DFT results

compound & space group & theory & formation energy per atom [eV atom⁻¹] \\
\hline
Br1 Ge2 & #164 & r2SCAN+D4 & -0.27 \\